{"formula": "monoclinic FeRuPd6Ni4", "sg": "C2/m", "xc": "GGA-PBEsol", "remark": "doubtful: it relaxed to a cell whose proportions differ from the given one's by over 8%", "mixing energy relative to FePd3Ni2 and RuPd3Ni2 in the Cmmm structure [meV atom⁻¹]": -0.119, "ν (Hill average)": 0.314, "longitudinal sound velocity v_l (polycrystalline) [km/s]": 5.390, "aggregate shear-wave velocity V_S [km/s]": 2.806, "θ_D from the mean sound velocity [K]": 397.5}